First-principles data

Task: estimate the PBEsol result for tetragonal LiCa2PSe (space group P4/mmm, No. 123) (-1.5% (001) biaxial strain).
Answer: energy relative to the unstrained cell 4.885 meV/atom and mean in-plane stress, positive in tension -2.118 GPa

Q: What does PBEsol give for Sr2CaCo3Si6 (space group C2/m)?
A: The density of states within about 0.4 eV of the Fermi level is 0.707 states/eV per atom, the shear modulus (Hill average) is 59.14 GPa, the Young's modulus (Hill average) is 146.7 GPa, the Poisson's ratio (Hill average) is 0.240, the longitudinal speed of sound in a polycrystal is 6.277 km/s and the transverse speed of sound in a polycrystal is 3.670 km/s.

Q: What does MACE-MPA-0 (machine-learned potential) give for tetragonal AlScZr2 (space group P4mm, No. 99)?
A: The volume is 21.5 Å³ per atom.

Q: What does r2SCAN give for tetragonal CaHgF4 (space group P4/nmm, No. 129) (2/2 superlattice)?
A: The volume is 13.9 Å³ per atom.

Q: What does BEEF-vdW give for hexagonal Zr3Ti3Ge2P (space group P-62m, No. 189)?
A: The formation energy is -0.91 eV per atom.

Q: What does PBEsol give for MgLa2SiO6 (space group R-3)?
A: The static dielectric constant is 25.1.

Task: estimate the r2SCAN+D3(BJ) result for ZrTi2SnS8 (space group P2/m) (+1.5% biaxial strain in the (001) plane).
Answer: energy relative to the unstrained cell 4.741 meV/atom and mean in-plane stress, positive in tension 2.337 GPa

Task: estimate the r2SCAN+rVV10 result for trigonal CsPbInCl6 (space group P312, No. 149).
Answer: mean electron effective mass 1.09 electron masses

Task: estimate the HSE06 result for InGa2Al3As6 (space group P3m1) (+3% biaxial strain in the (0001) plane) (remark: without LO-TO splitting).
Answer: highest zone-center phonon frequency 374 cm⁻¹

Q: What does PBEsol give for rhombohedral Pd3MoSe5 (space group R3, No. 146)?
A: The elastic constant C33 is 123.8 GPa, the elastic constant C44 is 8.06 GPa, the Poisson's ratio (Hill average) is 0.414, the longitudinal speed of sound in a polycrystal is 3.801 km/s, the transverse speed of sound in a polycrystal is 1.457 km/s and the elastic Debye temperature is 186.8 K.

Q: What does PBEsol give for rhombohedral strontium zinc oxide (space group R-3m, No. 166)?
A: The elastic constant C13 is 51.92 GPa, the elastic constant C33 is 191.0 GPa, the elastic constant C44 is 3.60 GPa and the Poisson's ratio (Hill average) is 0.400.

Task: estimate the MACE-MPA-0 (machine-learned potential) result for rhombohedral YInSTe (space group R3m, No. 160).
Answer: bulk modulus 15 GPa